First-principles data

| crystal | case | method | remark | interlayer binding energy (in AbbA BccB stacking) [meV/Å²] |
|---|---|---|---|---|
| a bilayer of GaSe-type In2SSe (S-In-In-Se from the bottom) sliding from AbbA BccB to AbbA CaaC stacking | sites lettered from the bottom, anions in capitals | LDA | not checked against measurements; the LDA lacks long-range dispersion | 10.03 |